DFT results

| compound | case | theory | remark | barrier height ΔE‡ referenced to the adsorbed reactant state [eV] | ETS relative to the separated reactants [eV] | reverse barrier from the adsorbed products [eV] | overall barrier height including desorption, max(Ej − Ei) over all states i and later states j [eV] |
|---|---|---|---|---|---|---|---|
| non-crystalline SiO₂ bearing 4.1 surface OH groups per nm² | reaction O-H* + SiMe(NMe2)3 → O-SiMe(NMe2)2* + HNMe2 (first ligand exchange), periodic cell with a 1.45 nm² cross section | r2SCAN+rVV10 | this method missed its lab check on barriers; one patch of a glass that a learned potential made | 0.89 | -0.48 | 1.48 | 0.89 |